Computed values

Ti₃ZnN in Pm3̄m, isolated Sc impurity
functional: DFT (r2SCAN)
remark: it replaces Ti; with a chemical potential of -0.17 eV for the replaced atom
solution enthalpy referenced to the pure solute element: -0.15 eV